MgNiP (space group P4/nmm), aluminum on the magnesium site (Al_Mg), 1 in 16; rev-vdW-DF2 (remark: doubtful: it includes the strain energy of another functional's geometry); substitution energy: 0.51 eV